## Rh thermal ALD on Rh(211) with an (EtCp)Rh(cod)–H2O pulse sequence, doses: 10 Pa for 2 s then 100 Pa for 10 s, with 5 s purges, cod: 1,5-cyclooctadiene
a mean-field microkinetic model on optB88-vdW//rev-vdW-DF2 (worse than guessing on published processes) results
remark: this model missed its lab check; every site acts as a step edge in the model; the precursor already loosens a ligand as it lands; the model has no sink for the precursor's carbon, so any that stays limits growth; self-limited growth
net GPC (Rh, 300 °C): 1.4 atoms/nm²
net GPC (Rh, 400 °C): 1.4 atoms/nm²